Simulation summary

GGA-PBEsol run on CaPb (P4/mmm) finished: mean atomic volume = 28.7 Å³ per atom
r²SCAN run on intermetallic Pt3Au (Cmmm), silver on the gold site, 1/8 substitution finished: lattice parameter a = 5.621 angstrom, b-axis lattice constant = 8.033 angstrom, c lattice constant = 2.799 angstrom, doped-site bond distance d_avg, averaged over the 12 nearest neighbours = 2.810 angstrom, ΔV/V (per-atom volumes) = -0.138 %
r²SCAN run on GeSi3C (R-3m) finished: heat of formation = 0.39 eV per atom
PET-OMat-S (machine-learned potential) run on Zr2S (zirconium sulfide) (P63/mmc), hafnium on the zirconium site, 1/16 substitution finished: substitution energy E_sub = 0.08 eV
r²SCAN+SOC run on PtPd5 (C2/m), (010) surface, 8.2 Å film finished: E_vac − EF = 4.80 eV
TASK run on LaTaO4 (Cmc21), Sb substituting for Ta, 1 in 4 finished: calculated largest energy gap near the Fermi level = 4.835 eV, calculated energy separation between the highest filled and lowest empty states = 4.835 eV
GGA-PBEsol run on Ag2InGaSeTe3 (P1) finished: bulk modulus B = 49 GPa
GGA-PBEsol run on Ba3Ge2Te6 (I4/mmm), neutral N interstitial, 33-atom cell finished: greatest distance moved by any host atom = 1.032 angstrom
HSE run on AuCu (Pm-3m), Zr substituting for Au, 1 in 16 finished: D(E) averaged from about 0.4 eV below to about 0.4 eV above EF = 0.239 states/eV per atom
GGA-PBEsol run on ordered Hf0.5Zr0.5Ta2 (F-43m), neutral hafnium on the zirconium site, 24 atoms/cell finished: D(E) averaged from about 0.4 eV below to about 0.4 eV above EF = 1.760 states/eV per atom
GGA-PBEsol run on intermetallic Au3Cu2 (I4/mmm), (110) face, film thickness 6.0 Å finished: D(E) averaged from about 0.2 eV below to about 0.2 eV above EF = 0.344 states/eV per atom
HSEsol run on Ba2CaMnO6 (Fm-3m) finished: maximum spin magnetic moment on a single atom = 2.310 Bohr magnetons
GGA-PBEsol run on Mg2NH (Fd-3m) finished: optical transition energy (median) = 5.142 eV
r²SCAN run on intermetallic BaMgPt2Zn (I-4m2), neutral zinc-site vacancy, 25 atoms/cell finished: D(E) averaged from about 0.4 eV below to about 0.4 eV above EF = 0.328 states/eV per atom
PET-MAD-S 1.6 (machine-learned potential) run on ordered Cd0.8Zn0.2Te (Cm) finished: bulk modulus B = 39 GPa
HSE run on AuSbTe2 (Cmmm), neutral antimony on the tellurium site, relative to the pure elements, supercell of 32 atoms (remark: doubtful: it includes the strain energy of another functional's geometry) finished: E_form = -0.08 eV